DFT results

| Crystal | Symmetry | Method | Result |
|---|---|---|---|
| Na3Cd2Cl7 | R-3m | vdW-DF3-opt2 | magnetic moment 0.00 μB/atom |
| CaBa2As2 | P3m1, #156 | r²SCAN+rVV10 | volume 35.9 Å³/atom |